Computed values

PtAl$_{2}$ (platinum dialuminide) (No. 225), Ir in solid solution, element-rich limits at μ$_{i}$ = μ$_{i}$(pure element) or where a vacancy formation energy reaches zero, other compounds neglected
functional: optB86b-vdW on r2SCAN geometries
remark: the same calculation in r2SCAN missed its lab check
equilibrium E$_{a}$ for Al-vacancy-assisted diffusion from the ground-state site, Pt-rich: 2.08 eV
Q (V_Al mechanism, equilibrium, Al-rich, from the most stable site): 7.27 eV

ScAl (Pm-3m), dissolved Ni, rich limits set by the pure elements or spontaneous vacancies, ignoring other compounds
functional: r2SCAN
remark: this method missed its lab check; this route is in doubt
equilibrium E$_{a}$ for Al-vacancy-assisted diffusion from the ground-state site, Sc-rich: 2.75 eV
Q (V_Al mechanism, equilibrium, Al-rich, from the most stable site): 4.52 eV

RhAl (rhodium aluminide) (No. 221), K in solid solution, element-rich limits at μ$_{i}$ = μ$_{i}$(pure element) or where a vacancy formation energy reaches zero, other compounds neglected
functional: optB86b-vdW on r2SCAN geometries
remark: the same calculation in r2SCAN missed its lab check; this route is in doubt
equilibrium E$_{a}$ for Al-vacancy-assisted diffusion from the ground-state site, Rh-rich: 1.86 eV
Q (V_Al mechanism, equilibrium, Al-rich, from the most stable site): 3.65 eV

AuAl$_{2}$ (purple plague) (No. 225), Zr in solid solution, element-rich limits at μ$_{i}$ = μ$_{i}$(pure element) or where a vacancy formation energy reaches zero, other compounds neglected
functional: PBEsol on r2SCAN geometries
remark: the same calculation in r2SCAN missed its lab check
equilibrium E$_{a}$ for Al-vacancy-assisted diffusion from the ground-state site, Au-rich: 1.90 eV
Q (V_Al mechanism, equilibrium, Al-rich, from the most stable site): 2.58 eV